Computed values

When a W atom occupying an In lattice site in InAs is calculated with r2SCAN+rVV10 with HSE06 band edges (remark: a further charge may be stable; this method missed its lab check), the q_max (stable charge states) is 1 e and the minimum stable charge state is 0.00 e.
We ran r2SCAN with HSE06 band edges on Na in an interstitial position in t-ZrO2 (remark: a lower state may be missing; a further charge may be stable) and found that its q_max (stable charge states) is 1 e and its minimum stable charge state is 0.00 e.
When Mo-site Sn in free-standing 2H-MoTe2 single layer is calculated with dielectric-dependent range-separated hybrid r2SCAN (remark: a charge is only barely stable), the upper end of the range of stable charges is 1 e and the lowest stable charge state is -2 e.
When a H atom occupying an O lattice site in wurtzite BeO (P6_3mc) is calculated with r2SCAN with HSE06 band edges (remark: the carriers may be the host's own; a further charge may be stable; this method missed its lab check), the q_max (stable charge states) is 1 e and the minimum stable charge state is -1 e.
We ran DD-RSH-CAM on a Sb atom occupying an Al lattice site in alpha-AlF3 (remark: a further charge may be stable) and found that its q_max (stable charge states) is 2 e and its minimum stable charge state is -4 e.
We ran DD-RSH-CAM on interstitial Si in zinc-blende BP (F-43m) (remark: a lower state may be missing; a further charge may be stable; this method missed its lab check) and found that its q_max (stable charge states) is 2 e and its minimum stable charge state is 0.00 e.
When a P atom occupying a Hf lattice site in ferroelectric orthorhombic HfO2 is calculated with r2SCAN with HSE06 band edges (remark: this method missed its lab check), the q_max (stable charge states) is 1 e and the minimum stable charge state is -1 e.
When a Zn atom occupying a Mo lattice site in 3R-MoS2 (R3m) is calculated with HSE06, the q_max (stable charge states) is 0.00 e.